r2SCAN gives substitutional V on the Ru site at the (111) intrinsic stacking fault in Ru (space group Fm-3m) (remark: this method missed its lab check) a change in fault energy per 1% of sites, estimated for a dilute random solid solution of -2.1 mJ/m².